First-principles data

Task: estimate the PET-MAD-S 1.6 (machine-learned potential) result for rhombohedral TaTi4C5 [R-3m].
Answer: mean atomic volume 10.4 A^3/atom

Task: estimate the revPBE result for tetragonal ScCu2 [I41/amd].
Answer: density of electronic states g(E) within roughly 0.4 eV on either side of the Fermi level 0.663 states/eV per atom

Task: estimate the PBE result for rhombohedral AgSbHf2O6 [R3] (remark: doubtful: the result may have an error that comes from the set-up or the analysis).
Answer: mean first-shell distance at the Hf site 2.070 angstrom

Task: estimate the PBEsol result for Zr4CBi4 [I4/mmm].
Answer: density of electronic states g(E) within roughly 0.2 eV on either side of the Fermi level 0.989 states/eV per atom, elastic stiffness c11 71.88 GPa, elastic stiffness c12 43.38 GPa, elastic stiffness c13 56.92 GPa, elastic stiffness c33 117.6 GPa and elastic stiffness c44 -12.15 GPa

Task: estimate the MACE-MPA-0 (machine-learned potential) result for tetragonal Mn2Co3Ni3 [P-4m2] (ε_[001] = -1%, uniaxial).
Answer: mean atomic volume 11.4 A^3/atom

Task: estimate the PET-MAD-S 1.6 (machine-learned potential) result for rhombohedral AgAlSSe [R3m] (remark: without LO-TO splitting).
Answer: highest-frequency Γ mode without LO–TO splitting 541 cm-1

Task: estimate the PBEsol result for InGa5N4As2 [Cm] (+3% uniaxial strain along [010]).
Answer: maximum distance from Ga to its first-shell neighbors 2.106 angstrom and mean lateral strain ε_lat -0.768 %

Q: What does GFN1-xTB (tight binding) give for InN [F-43m]?
A: The arithmetic mean of the Voigt and Reuss shear moduli is 30.84 GPa, the VRH Young's modulus is 81.67 GPa, the elastic stiffness c11 is 110.4 GPa, the elastic stiffness c12 is 60.93 GPa, the elastic stiffness c44 is 35.72 GPa and the VRH Poisson's ratio is 0.324.

Task: estimate the PET-OMAD-S+D3(BJ) (machine-learned potential) result for low quartz (SiO2) (under biaxial strain of -2.4% in the (0001) plane).
Answer: ΔE vs. the undeformed cell 3.809 meV per atom and average of the two in-plane principal stresses (tension taken as positive) -2.176 GPa

Task: estimate the PBEsol result for trigonal ZrCrN2 [P-3m1] (remark: not the ground state).
Answer: net magnetization 0.57 μB per atom

Q: What does WC give for hexagonal HfTiSbP [P-6m2] (P3m1 configuration, 5% heteroatomic pairs)?
A: The density of electronic states g(E) within roughly 0.4 eV on either side of the Fermi level is 0.374 states/eV per atom.

Q: What does r2SCAN give for rhombohedral Sc2GaAl2N5 [R-3m]?
A: The calculated Eg is 1.05 eV.